crystal & space group & case & method & remark & result \\
\hline
sphalerite ZnSe & - & complex formed by a selenium monovacancy and lithium substituting for zinc, charge +1, atom: Li with 3 Se at 2.42 Å, part of the defect & PBEsol ΔSCF on r2SCAN geometries & such values missed their lab check, which had only other elements & Li 1s core-level binding energy shift relative to substitutional Li on the Zn site in charge state -1 1.37 eV \\
wurtzite AlN & P63mc & B on Al's site next to Li on Al's site, charge -2, atom: Li with 4 N at 2.01 to 2.12 Å, part of the defect & r2SCAN ΔSCF & such values missed their lab check, which had only other elements & Li 1s core-level binding energy shift relative to substitutional Li on the Al site in charge state -2 0.20 eV; Li 1s initial-state CLS vs. Li_Al (q = -2) 0.19 eV; core-hole screening contribution to the Li 1s binding-energy shift with respect to substitutional Li_Al with charge -2 0.01 eV \\
hexagonal GaN & - & complex formed by the lithium interstitial and indium substituting for gallium, charge +1, atom: Li with 3 N at 1.89 to 1.95 Å and 6 Ga at 2.29 to 2.43 Å, part of the defect & r2SCAN ΔSCF & such values missed their lab check, which had only other elements & Li 1s core-level binding energy shift relative to substitutional Li on the Ga site in charge state -2 3.75 eV; Li 1s initial-state CLS vs. Li_Ga (q = -2) 4.23 eV; core-hole screening contribution to the Li 1s binding-energy shift with respect to substitutional Li_Ga with charge -2 -0.48 eV \\